Within r2SCAN+D3(BJ), POF (P1) is found to have a highest zone-centre vibration of the computed cell of 948.0 cm⁻¹.